First-principles data

reaction Ir(cod)(Cp)* → Ir(cyclo[CCHCHCHCH])(cod)* + H* on Ir(211) precovered with 7.7 NH per nm², 1.82 nm² cell, cod: 1,5-cyclooctadiene by harmonic transition-state theory on r2SCAN+rVV10//rev-vdW-DF2 (remark: the same calculation in rev-vdW-DF2 missed its lab check on clean surfaces' barriers; an adsorbate's ring lies on the surface, and has nearly left its metal; may be too fast, as any rise to the separated fragments isn't counted) → log10 k_f(200 °C) in s⁻¹ 2.5, log10 k_f(300 °C) in s⁻¹ 4.5, log10 k_f(400 °C) in s⁻¹ 5.9
tantalum nitride (TaN) in P-62m, Mg dissolved, rich limits from the elemental reference phases or the onset of spontaneous vacancy formation, neglecting secondary compound phases by RPBE on r2SCAN geometries (remark: not checked against measurements; may not be converged with the cell's size; this route is in doubt) → Ta-rich equilibrium activation enthalpy of interstitial diffusion, with its most stable site as the zero of energy 9.83 eV, N-rich equilibrium activation enthalpy of interstitial diffusion, with its most stable site as the zero of energy 11.80 eV
niobium nitride (NbN) in P-6m2, Ga diffusing by the vacancy mechanism, on the Nb sublattice, in a pair with one Nb vacancy by optB86b-vdW on r2SCAN geometries (remark: not checked against measurements) → solute–vacancy binding energy (positive = attractive) 0.35 eV
hydrolysis of the Al–P bond in the AlP cluster model AlCl2(H2O)-PH2 by H2O in aqueous solution, hydrolysis pathway, in pure water, 3 extra water molecules treated explicitly by LC-ωPBE-D3(BJ)/SMD//B3LYP-D4 (remark: this method missed its lab check; the metal has fewer neighbors than in many solids, so may react far more easily than its film; the metal may hold too few waters; ωB97M-V's barriers on metals are below measured ones) → Gibbs free energy of activation ΔG‡ at 25 °C for the greatest climb from the reactants or any previously reached minimum 28.5 kJ mol⁻¹, log10(k_Eyring/s⁻¹) per bond at 25 °C in pure water 7.8
Pmc21 MgZnO2 doped with 1.3×10^21 cm^-3 Zr on Mg sites (6.25% substitution), ordered alloy, periodically repeated neutral dopants, lattice constants fixed at the undoped r2SCAN values, no SOC by r²SCAN (remark: the same calculation in HSE06 missed its lab check) → shift of the absorption onset to higher energy on filling the rigid bands of the undoped host with as many electrons 1.588 eV, rigid-band electron optical effective mass of the undoped host at equal carrier density 0.601 m_0, unscreened free-carrier plasma energy from rigid filling of the undoped host's conduction bands to the same electron concentration 2.46 eV
sphalerite-type cadmium telluride, F–vacancy complex (F(Te)–v(Cd)), most favourable atomic arrangement for each defect charge by HSE (remark: not checked against measurements) → P_min (q = +1, E_F at VBM), lowest principal value of the elastic dipole tensor P_ij (P > 0 for expansion) -5.7 eV, intermediate principal value of the force dipole tensor (elastic dipole, positive for dilation of the crystal) in the +1 charge state, E_F at the valence band top 1.5 eV, P_1 in the +1 charge state for E_F = E_v (elastic dipole principal values ordered P_1 ≥ P_2 ≥ P_3, positive for dilatation of the crystal) 3.1 eV
reaction Rh(cod)(Cp)* → Rh(cod)* + (Cp)* on Rh(100), cod: 1,5-cyclooctadiene by rev-vdW-DF2 (remark: this method puts whole depositions too far uphill) → ΔE_rxn (species adsorbed separately) -2.54 eV
A-lanthanum oxide, Al–Zr complex (Al(La)–Zr(La)), charge 0, spin 1/2, about Cs symmetry, nucleus: O with 1 Zr at 2.05 Å and 3 La at 2.40 to 2.46 Å, 2.05 Å from the atom with the most spin, mean of 2 alike by r2SCAN on HSE06 geometries (remark: this charge is never the stable one) → ¹⁷O NQCC -0.54 MHz, net spin within the atom's Voronoi cell 0.060 electrons
aqueous cleavage of the Si-Si bond of Si(OH)3-SiH2PH2 (a cluster model of phosphorus-doped silicon) by water, associative route in pure H₂O, 3 explicit waters in addition to the reactants by PBE0-D3(BJ)/SMD//B3LYP-D4 (remark: this method missed its lab check) → Gibbs free energy of activation ΔG‡ at 25 °C for the greatest climb from the reactants or any previously reached minimum 91.8 kJ mol⁻¹, log10(k_Eyring/s⁻¹) per bond at 25 °C in pure water -3.3
Ge(111) with a monolayer of F (one on each outermost Ge atom), etch step (*Ge)2GeF2 + H(g) → (*Ge)GeHF2 + *Ge• (H• breaking the Ge-Ge back bond; once the site has reacted with 1 F2), 1.25 nm² supercell by r2SCAN+rVV10 (remark: an adsorbed atom starts beneath the surface; its k-points omit Γ, so the gap may be too wide) → slab HOMO energy vs. vacuum before the reaction step -7.59 eV, lowest unoccupied orbital energy of the initial slab on the absolute vacuum scale -6.09 eV
fluorinated ZnO(10-10) in the wurtzite structure, 11.9×10¹⁴ F/cm², ligand transfer F* + PCl3 → Cl* + PFCl2, which hands Cl to a top Zn atom (originally bonded to 4 F and 1 O), surface unit cell of 1.34 nm² by rev-vdW-DF2//r2SCAN+rVV10 (remark: not checked against measurements; the surface is metastable, as it has a lower form) → adsorption energy before reaction (negative if bound) -0.42 eV, reaction energy to the adsorbed products, referenced to the separated reactants, excluding desorption -0.35 eV, reaction energy ΔE = E(separated products) − E(separated reactants), lowest-energy surface structure found -0.80 eV
hafnium nitride (HfN) in Fm-3m, Cr-on-Hf substitution, rich limits from the elemental reference phases or the onset of spontaneous vacancy formation, neglecting secondary compound phases by optB86b-vdW on r2SCAN geometries (remark: not checked against measurements) → dissolution energy of Cr from bulk Cr (Hf-rich) 2.81 eV, dissolution energy of Cr from bulk Cr (N-rich) 1.16 eV
a-InGaZnO4 with 6.9 surface OH sites per nm², band of the skeletal bend at C bonded to three C and N (mixed with the skeletal bend at SiH2 bonded to N and O; the 3rd highest in wavenumber of 3 such; one mode per cell) at the reacting site before the step O-H* + O-SiH2(NHtBu)* → (O)2SiH2* + tBuNH2 (earlier: SiH2(NHtBu)2 binds at O-H and loses NHtBu as tBuNH2), 1.2 nm² supercell by GGA-PBEsol (remark: not checked against measurements; one small patch, and a learned potential made the glass; rough, from few k-points) → IR band intensity per simulation cell (sum over both field directions parallel to the surface) 14 km/mol
fluorinated m-HfO2(001) with 7.6 bridging F/nm², F atom (in C5HF6O2; bonded to C, and to Hf of the surface) of reacted hexafluoroacetylacetone (enol) (split into C5HF6O2 (on Hf) and H (on O)), at a coverage of 0.95/nm² by r2SCAN+rVV10 (remark: one of several forms of this termination; the surface is metastable, as it has a lower form; other products may be lower) → F-C bond distance 1.39 Å, F–Hf bond length to the surface 2.48 Å, vertical offset Δz from the highest non-H atom of the pre-adsorption surface 1.1 Å
layered hexagonal (held flat) GaN with Sr on 8.33% of the cation sites and Ge on 8.33% of the cation sites, stress-free, one quasi-random Ga40Sr4Ge4N48 cell by r²SCAN (remark: not checked against measurements) → E − E_wz 462.2 meV per formula unit
solid Mn(C7H11)(CO)3 (C7H11 has SMILES C=C(C)[CH-]C(=C)C), crystalline molecular solid, P21/m symmetry, primitive-cell Z = 2 by r2SCAN+rVV10//rev-vdW-DF2 (remark: the same calculation in rev-vdW-DF2 missed its lab check on differences between like compounds; melting and decomposition are ignored) → decadic logarithm of the saturation pressure p_sat in Pa at 0 °C -2.0, decadic logarithm of the saturation pressure p_sat in Pa at 25 °C -0.5, decadic logarithm of the saturation pressure p_sat in Pa at 50 °C 0.7, decadic logarithm of the saturation pressure p_sat in Pa at 100 °C 2.7, temperature at which the vapour pressure of the solid reaches 1 Torr 357 K